{"compound": "Mg2Ni3O8", "space_group": "C2/m", "method": "r2SCAN+SOC", "valence-band spin splitting [meV]": 0.00, "valence-band spin-splitting coefficient α [eV Å]": 0.00, "spin splitting ΔCB [meV]": 0.00, "spin-splitting parameter α of the conduction band [eV Å]": 0.00}
{"compound": "CuAg4In", "space_group": "P4/mmm, #123", "method": "r²SCAN", "Vzz(Cu) [×10²¹ V/m²]": 0.11, "Cu quadrupolar asymmetry parameter ηQ": 0.00, "magnitude of CQ(Cu) [MHz]": 0.586, "highest Cu NQR frequency [MHz]": 0.293}
{"compound": "NaLiTl2Te2", "space_group": "Ibam, #72", "method": "r2SCAN+rVV10", "calculated band gap [eV]": 1.57}
{"compound": "YScCu2Ga2", "space_group": "P-3m1, #164", "method": "r²SCAN", "elastic modulus c11 [GPa]": 215, "elastic modulus c12 [GPa]": 64.1, "elastic modulus c13 [GPa]": 42.5, "elastic modulus c33 [GPa]": 155, "elastic modulus c44 [GPa]": 51.7, "elastic modulus c14 [GPa]": 6.7}
{"compound": "Mn2Ti3O8", "space_group": "C2/m, #12", "method": "r2SCAN+U", "shear modulus [GPa]": 39.7, "Young's modulus [GPa]": 110, "Poisson ratio (ν)": 0.38, "theoretical density [g/cm3]": 4.29, "bulk modulus [GPa]": 152, "universal anisotropy index A^U": 8.2}
{"compound": "Sr3Cu2Ga7", "space_group": "R-3m, #166", "method": "r²SCAN", "remark": "metallic, and in good metals electrons carry most of the heat", "B/G": 1.51, "longitudinal elastic wave velocity (vl) [km/s]": 4.31, "speed of sound (transverse waves) [km/s]": 2.56, "average sound velocity [km/s]": 2.83, "Debye temperature [K]": 310, "κ_min [W/mK]": 0.71}
{"compound": "Ba3In2P4", "space_group": "Pnnm, #58", "method": "r2SCAN+rVV10", "mean atomic volume [A^3/atom]": 30.2}
{"compound": "Ca(NH2SO3)2·4H2O", "space_group": "C2/c", "method": "r2SCAN+rVV10 shifted to the HSE06 gap", "optical absorption edge at 1 μm⁻¹ (direct transitions only) [eV]": 8.01, "calculated absorption threshold measured from the band-gap energy [eV]": 1.23, "optical absorption edge at 10 μm⁻¹ (direct transitions only) [eV]": 9.00, "α_direct at λ = 589 nm [per μm]": 0.00, "limiting efficiency of a 0.5-micrometre-thick solar cell based on the direct absorption spectrum [%]": 0.0}